DFT results

Crystal; Space group; System; Method; Remark; Result
Pt₃Ni; Pmmm; lattice parameters set to NiCu₃ values; r2SCAN; doubtful; mean Fermi velocity 3.742 10⁵ m/s
SnInAgS₄; I4̄; -; PET-OMat-S (machine-learned potential); -; "elastic constant C44 20.05 GPa; Poisson's ratio (Hill average) 0.261; longitudinal speed of sound in a polycrystal 3.272 km/s; transverse speed of sound in a polycrystal 1.860 km/s; elastic Debye temperature 206.8 K"